Calculated properties

[PBEsol] Pca2₁ ZrO2 with 6.25% La on cation sites, compensated by vacancies on 1.56% of O sites, stress-free, one quasi-random Zr30La2O63 cell, single domain, axis 1 the long one and 3 along the polarization as counted from fluorite (remark: not checked against measurements): stiffness tensor element c11 = 331 GPa, stiffness tensor element c22 = 344 GPa, stiffness tensor element c33 = 342 GPa, stiffness tensor element c23 = 120 GPa, stiffness tensor element c13 = 108 GPa, stiffness tensor element c12 = 133 GPa